[WC] FeMgClBr3, isolated sheet: workfunction = 5.11 eV
[DFT (PBE)] LiF2, isolated sheet: workfunction = 9.85 eV
[DFT (PBEsol)] ReHfS2Se2, isolated sheet (remark: doubtful): workfunction = 5.71 eV
[optB88-vdW] vanadium(IV) selenide, isolated sheet, ε = +1% along the shortest lattice translation, zero transverse strain (remark: not the ground state): workfunction = 5.23 eV
[RPBE] VSiCSn, isolated sheet (remark: not the ground state; doubtful): workfunction = 4.06 eV
[revPBE] ZrVSe4, isolated sheet: workfunction = 5.48 eV
[DFT-LDA] MoWVS6, isolated sheet: workfunction = 6.03 eV
[r2SCAN meta-GGA] ordered ReS0.5Se1.5, isolated sheet (remark: doubtful): workfunction = 4.25 eV
[revPBE] CrNbSe4, sheet, -1.2% biaxial strain in its plane (remark: doubtful: the cells may differ in a second way, such as a distortion that only some of them made, so their differences needn't come from the stated change): workfunction = 5.28 eV
[WC] VWTe4, sheet: workfunction = 4.89 eV
[DFT (PBEsol)] SnSTe, sheet, on the lattice of MoSTe (remark: doubtful): workfunction = 5.46 eV
[DFT-LDA] VTiSe2Te2, isolated sheet (remark: doubtful): workfunction = 4.80 eV
[DFT (PBEsol)] NbSeTe, sheet, +1% biaxial strain in its plane: workfunction = 5.15 eV
[r2SCAN+SOC] TaWMoS6, sheet, +2.4% biaxial strain in its plane: workfunction = 5.95 eV
[DFT (PBEsol)] MoSnS4, isolated sheet: workfunction = 5.96 eV
[HSE06 hybrid DFT] MoZrSe4, isolated sheet (remark: doubtful: this k-mesh is coarse for a metal): workfunction = 5.19 eV